Computed values

According to r2SCAN with HSE06 band edges, VSi2 on InGaAs2(001) (remark: this method failed a lab check: a barrier's change between two contacts on one III–V crystal; this method failed a lab check: a barrier's change between two nitrides or other such compounds on Si or Ge) has an E_c − E_F at the interface of -0.04 eV and an E_F − E_v at the interface of 0.56 eV.
According to r2SCAN with HSE06 band edges, the NiSi/Si (001) interface, with Te segregation (remark: this method failed its lab check) has an E_c − E_F at the interface of 0.35 eV and an E_F − E_v at the interface of 0.77 eV.
At the r2SCAN with HSE06 band edges level, the TaMoN/Si (001) interface (remark: this method failed its lab check) shows an E_c − E_F at the interface of 0.50 eV and an E_F − E_v at the interface of 0.62 eV.
At the HSE06 level, S substituting for Si at the NiSi(001)/Si(001) interface (1.12×10¹⁴ atoms/cm²) (remark: a nearly equal site gives another shift; an idealized interface; the same calculation in r2SCAN failed its lab check) shows a Schottky barrier height for electrons of 0.58 eV and a Φ_Bp of 0.57 eV.
According to r2SCAN+rVV10 with HSE06 band edges, the α-In₂Se₃ monolayer (tetrahedral In down)/NiAl (110) interface (remark: this method failed a lab check: a barrier's change between two contacts, against spectra) has an E_c − E_F at the interface of 0.533 eV and an E_F − E_v at the interface of 1.004 eV.
According to r2SCAN with HSE06 band edges, ZrAg on GaN(000-1) (remark: this method failed its lab check) has an E_c − E_F at the interface of 0.80 eV and an E_F − E_v at the interface of 2.35 eV.
At the r2SCAN+rVV10 with HSE06 band edges level, the Pm3̄m LuPd (111)/Pnma SrCaGe (001) interface (remark: this method failed a lab check: a barrier's change between two metals on one substrate) shows an E_c − E_F at the interface of 0.63 eV and an E_F − E_v at the interface of 0.23 eV.
According to r2SCAN with hybrid band edges, the interface between AlN₀.₆O₀.₆ and WSe₂ monolayer (remark: a learned potential made the glass; this method failed its lab check) has a band offset CBM(Al₁O₀.₆N₀.₆) − CBM(WSe₂) of 1.141 eV and a band offset VBM(WSe₂) − VBM(Al₁O₀.₆N₀.₆) of 1.794 eV.